Simulation summary

* CsZnF4 (space group C2/c): r²SCAN magnetic moment per atom 0.00 μB per atom
* SnAuAg6 (space group Pmm2): r2SCAN+rVV10 ρ 11.32 g/cm³, energy above the lowest-energy combination of other phases 13 meV per atom, cohesive energy per atom 3.31 eV/atom, DOS(EF) 0.26 per eV per atom
* BaCu2BiSb (space group P4/nmm): r2SCAN+rVV10 bulk elastic modulus 63 GPa
* Zn4Ir2Ac (space group P4_2/mnm), (100) slab: r²SCAN (remark: on (100), nearest to Ac and Ir) r2SCAN E_act for surface dissociation of H2 (gas-phase initial state) 0.16 eV, r2SCAN H2* dissociation barrier 0.26 eV, r²SCAN transition state energy for dissociative chemisorption of H2 0.16 eV
* TbSeO3Cl (space group Pnma), (010) slab: band alignment (HSE06, as a correction to r2SCAN) minimum band offset relative to cubic SiC at the most stable surface (HSE06) 1.80 eV
* Mo8Sc15YO48 (space group Fmm2), (010) slab: r²SCAN surface energy per unit area 0.87 J m⁻²
* Er2GeS (space group I4_1/amd): r²SCAN (remark: 4f moments left out) magnetic moment per atom 0.00 μB per atom
* Ca6MnO8 (space group Fm-3m), (100) surface: r²SCAN E_ads(H) on an anion -0.57 eV
* Ti5Si3C (space group P6_3/mcm): GGA-PBEsol ρ 4.59 g/cm³, energy above the lowest-energy combination of other phases -22 meV per atom, DOS(EF) 0.59 per eV per atom
* Cd11MoAs24 (space group P2): r2SCAN+rVV10 E_form -0.06 eV/atom
* SnTi2O6 (space group P-31m): r2SCANh computed smallest direct band-gap energy Eg,dir 3.77 eV, bandgap calculated with spin–orbit coupling (SOC) 3.29 eV, ρ 5.38 g/cm³, energy above the lowest-energy combination of other phases 48 meV per atom
* TiZr3N4 (space group R-3m): r2SCAN+rVV10 elongation of the Wulff polyhedron 1, Wulff shape flatness 1, Wulff area ratio A_{hkl}/A_total for the dominant form 98 %, surface energy weighted by Wulff facet area fractions 1.799 J m⁻², nanoparticle formation energy (size 5 nm) -1.795 eV/atom, sphericity of the Wulff shape 0.81
* C15 Pt2La (space group Fd-3m), carbon interstitial: r²SCAN binding energy for single-C insertion -2.39 eV, V(host + one C atom) − V(host) 21.3 Å^3, C-induced change in net cell magnetic moment (one atom added) 0.00 μ_B
* Zn24Ga23AlO24N24 (space group Cm): r²SCAN cell volume per atom 11.7 Å³/atom
* Ba2PBr (space group R-3m), (10-17) surface: r2SCAN+rVV10 surface energy per unit area 0.47 J m⁻²
* Mn5Sr5O13 (space group P4/m): r²SCAN bulk elastic modulus 137 GPa
* Cs3Sb2Cl9 (space group Pnma): r2SCAN+rVV10 magnetic moment per atom 0.00 μB per atom
* BiLuO3 (space group R3c): r²SCAN computed band gap 3.48 eV
* Ga2Sr3 (space group C2/c): r2SCAN+rVV10 E_form -0.39 eV/atom
* kononovite (NaMgSO4F): r²SCAN computed band gap 6.70 eV
* SmGa2 (space group P6/mmm): GGA-PBEsol ρ 7.63 g/cm³, energy above the lowest-energy combination of other phases -50 meV per atom, DOS(EF) 0.41 per eV per atom
* BaSb2O6 (space group P-31m): r²SCAN computed band gap 3.75 eV
* CuIn2AsS2 (space group I-4m2), interstitial H: the study of a defect in HSE06 (with r2SCAN's lattice and size correction) formation energy of interstitial H⁺ at the valence band maximum (HSE06, relative to H2 gas) 0.70 eV
* Hf2CsSb3O12 (space group R-3c): r²SCAN E_form -2.18 eV/atom